In-Zn-O in the amorphous phase (In:Zn at. ratio 1:5), O atom (bonded to 1 In and 3 Zn; 3.67 Å from the defect) at an O vacancy (charge +2; the missing O was bonded to 4 Zn; nearest metals Zn at 1.9 Å, Zn at 1.9 Å, Zn at 2.1 Å, Zn at 2.3 Å and Zn at 3.4 Å) | DFT (r2SCAN) (remark: not checked against measurements; a learned potential made the glass; includes a lasting rearrangement of the glass; without the cell's charged background, about 0.2 eV higher per unit of positive charge; with the core hole its sign may differ) | initial-state O 1s binding energy relative to the average for oxygen in the defect-free film: 0.14 eV | defect-induced initial-state shift in the O 1s binding energy of the same atom: 0.39 eV
amorphous indium gallium zinc oxide with an atomic ratio of In:Ga:Zn = 1:1:2, O atom (bonded to 1 In, 1 Ga and 1 Zn; to 1 In, 1 Ga and 2 Zn without the defect; 3.46 Å from the defect) at an O vacancy (charge +2; the missing O was bonded to 1 In and 2 Ga; nearest metals Ga at 1.8 Å, In at 2.4 Å, Ga at 2.7 Å, Ga at 3.2 Å and In at 3.6 Å) | DFT (r2SCAN) (remark: not checked against measurements; a learned potential made the glass; without the cell's charged background, about 0.2 eV higher per unit of positive charge; with the core hole its sign may differ) | initial-state O 1s binding energy relative to the average for oxygen in the defect-free film: 0.06 eV | defect-induced initial-state shift in the O 1s binding energy of the same atom: -0.12 eV
amorphous indium gallium zinc oxide with an atomic ratio of In:Ga:Zn = 3:1:1, O atom (bonded to 3 In; 2.67 Å from the defect) at an O vacancy holding one H (charge -1; as H on metal; the missing O was bonded to 4 In; nearest metals In at 2.1 Å, In at 2.1 Å, In at 2.5 Å, In at 2.6 Å and In at 2.8 Å) | DFT (r2SCAN) (remark: not checked against measurements; a learned potential made the glass; it may ionize in a larger cell; metals trap two of the electrons, and in HSE06 such forms are almost never as stable as charge +1; without the cell's charged background, about 0.2 eV higher per unit of positive charge; with the core hole its sign may differ) | initial-state O 1s binding energy relative to the average for oxygen in the defect-free film: -0.87 eV | defect-induced initial-state shift in the O 1s binding energy of the same atom: 0.05 eV
Ga-Zn-O in the amorphous phase (Ga:Zn at. ratio 2:1), O atom (bonded to 3 Ga; 3.35 Å from the defect) at an O vacancy (charge +2; the missing O was bonded to 2 Ga and 1 Zn; nearest metals Zn at 2.4 Å, Ga at 2.5 Å, Ga at 2.8 Å, Ga at 2.9 Å and Zn at 3.3 Å) | DFT (r2SCAN) (remark: not checked against measurements; a learned potential made the glass; without the cell's charged background, about 0.2 eV higher per unit of positive charge; with the core hole its sign may differ) | initial-state O 1s binding energy relative to the average for oxygen in the defect-free film: 0.05 eV | defect-induced initial-state shift in the O 1s binding energy of the same atom: 0.10 eV